## 6-atom palladium nucleus on the surface of monolayer MoTe2, lowest form found, unreacted with the surface
rev-vdW-DF2 results
remark: the same calculation in r2SCAN+rVV10 missed its lab check; rests on an intact structure that is metastable against reacting with the surface
ΔE of fission into supported clusters of size 4 and 2: 0.92 eV
ΔE of fission into supported clusters of size 3 and 3: 0.70 eV